Computed values

[HSE06 on r2SCAN geometries] InGaZnO4 quenched into the amorphous state at 3 K ps⁻¹, O atom (bonded to 1 Ga and 2 Zn at 1.87 to 2.03 Å), sample 4, generated by quenching, no defect introduced (remark: such values missed their lab check; a learned potential made the glass): NQCC C_Q for ¹⁷O = -1.44 MHz